Crystal; Symmetry; Case; Theory; Energy of cleavage [J m⁻²]
ScInSe₃; P3m1; nanosheet, 3L; r2SCAN+D3(BJ); 0.52